First-principles data

## tetragonal Ca₂TaPt₄Si₃ (space group P4̄m2, #115)
SevenNet-0 (machine-learned potential) results
remark: without LO-TO splitting
highest zone-center phonon frequency: 368 cm-1

## tausonite (strontium titanate), biaxial ε_∥ = -1.2%, (111) plane
evGW@r²SCAN results
calculated smallest direct gap: 4.598 eV
experimental value: unstrained SrTiO3 (cubic perovskite, Pm-3m): smallest direct gap = 3.75 eV

## cubic Na₂MnI₆ (space group Fm3̄m, #225)
optB86b-vdW results
density of states within about 0.2 eV of the Fermi level: 0.365 states/eV per atom
spin polarisation near the Fermi level: 21.38 %
largest spin moment on one atom: 3.265 μB

## UBi2O6 (space group P-3m1)
PBEsol results
static dielectric constant: 41